HSE06 gives Zr at the Hf position in HfO2 (space group Pca2_1) (charge -1, spin 1/2, about C1 symmetry, nucleus: Hf with 7 O at 2.04 to 2.27 Å, 3.52 Å from the atom with the most spin) (remark: the electron may be partly the host's own) a spin density integrated over the atom's Voronoi cell of 0.004 electrons and an integrated d spin density inside the atomic PAW sphere of 0.003 electrons.